First-principles data

HISS run on a Si dangling bond (backed by one Ge, one O and one Si) near the interface of HfO2/SiO2 on Si0.75Ge0.25(001) strained to Si, 0.6 Å into the Si0.75Ge0.25 from interface 1, the upper (001) face of Si0.75Ge0.25 against SiO2, total charge 0, reaction: Si-H + H2S → Si-SH + H2 (remark: one path at one site in one model; an end point may not be fully relaxed; not checked against measurements) finished: E(TS) w.r.t. isolated passivated site (q = 0) + gas-phase H2S = 2.88 eV